Computed values

According to DFT (r2SCAN), fcc Al with Cd in place of Al at its Σ7 (321)[-111] symmetric tilt grain boundary (one Cd atom per 0.30 nm² of boundary, pulled along its normal at 0 K with the lateral lattice held, 52-site bicrystal 4.9 Å across at its narrowest with boundaries 14 Å apart, strain counted from the clean bicrystal's length) has an interatomic distance of the Al-Al pair the load elongates most, at 0% strain of 3.00 Å and a largest void radius at 0% strain (measured to the nearest nucleus) of 2.2 Å.